[transition-state theory on r2SCAN+rVV10 (no better than guessing on published processes)] bare W(110) versus amorphous Si3N4 with 4.3 NH2 and 4.3 NH per nm², initial uptake of tetrakis(dimethylamido)hafnium after the inhibitor thiophene (100 Pa; a full layer wherever it stays), precursor at 10 Pa (remark: this method missed its lab check on sticking probabilities; first steps on ideal surfaces, not a film's selectivity; one patch of a glass that a learned potential made; the slab has a lower form; this approach missed its lab check on selectivity; uptake on W(110) is rough): orders of magnitude by which uptake on W(110) is faster than on Si₃N₄ at 150 °C = -9.0, orders of magnitude by which uptake on W(110) is faster than on Si₃N₄ at 250 °C = -7.7, orders of magnitude by which uptake on W(110) is faster than on Si₃N₄ at 350 °C = -6.5